DFT results

At the r²SCAN-D4//ωB97X-D3(BJ) level, the gas-phase dissociative electron attachment e⁻ + B(OEt) → B + OEt⁻ (remark: not checked against measurements) shows a thermodynamic energy threshold E_thr at 0 K of 4.53 eV.

At the PBE0-D3(BJ)//ωB97X-D3(BJ) level, the gas-phase ion-pair formation e⁻ + Ti(NMe2)2(OH)2 → Ti(NMe2)2(OH)⁺ + OH⁻ + e⁻ (remark: not checked against measurements) shows a thermodynamic energy threshold E_thr at 0 K of 9.10 eV.

At the r²SCAN-D4//ωB97X-D3(BJ) level, the gas-phase dissociative ionization e⁻ + AsOI2 → AsOI + I⁺ + 2 e⁻ (remark: not checked against measurements) shows a thermodynamic energy threshold E_thr at 0 K of 11.05 eV.

At the PBE0-D3(BJ)//ωB97X-D3(BJ) level, the gas-phase dissociative ionization e⁻ + PH2(SMe) → PH2 + SMe⁺ + 2 e⁻ (remark: not checked against measurements) shows a thermodynamic energy threshold E_thr at 0 K of 11.80 eV.